Compound  Space group  Case  Theory  Remark  Theoretical bandgap energy [eV]  observed
SrIr2In2  I4/mmm  -  BEEF-vdW  -  0.0  -
Ga4C3  R-3m  -1.6% biaxial strain in the (0001) plane  r²SCAN  -  0.4  -
YLa2O3  P-3m1  -  GAM  -  0.0  -
CdLiCsS2  P3m1  -  TPSSh  -  2.5  -
Ba4LiB3N6  Im-3m  -  r²SCAN  -  2.6  -
Ga5AgTa2  P4/mmm  on the lattice of Ta2AgAl5  HSE  -  0.0  -
Al5Mn  Amm2  -  PBE0+SOC  doubtful: the k-points may have missed a band edge, or a crossing of bands  0.7  -
lithium oxide (Li2O)  Pnma  -  optB88-vdW  -  5.4  Li2O (Fm-3m): band gap 8.0 eV (single crystal)